According to r²SCAN, InHgBa (space group No. 12) (in the BaZnIn lattice) has a mean nearest-neighbour (NN) spacing of 3.067 Å and an avg. NN distance at the Hg site (4 neighbors) of 2.990 Å.